Calculations on an indium dopant on a cadmium site (InCd) in defect chalcopyrite CdAl2S4 (site fraction 1/5) with AM05 yield a net spin magnetic moment per cell of 0.925 μ_B and a max. atomic spin moment ms of 0.260 μ_B. With LDA, we obtain for a sheet of TiSnSe4 in C2/m (1L nanosheet) a cleavage energy Ecl of 0.27 J/m^2. Calculations on Al substituting for Ge (site 1 of 3) in Ge3Si5 in P1 (1 in 12) with RPBE (remark: doubtful: it includes the strain energy of another functional's geometry) yield a substitution energy E_sub of 0.58 eV. With SevenNet-0+D3(BJ) (machine-learned potential), we obtain for the (101) surface of Li4WO4 in I4/m (8.7 Å film) a surface energy per unit area of 0.68 J/m^2.